Simulation summary

Sn4Te3S2Se3 [Cm] | BEEF-vdW (remark: doubtful: it relaxed to a cell whose proportions differ from the given one's by over 8%) | near-Fermi-level density of states (DOS, window half-width ≈ 0.4 eV) 0.239 states/eV per atom | Sn4S5Se3–Sn4Te5Se3 mixing energy (P3m1 endmembers as reference) 1.902 meV/atom
La3Au3BiSbPH3 [R3] | HSEsol | electron band mass 0.25 m_0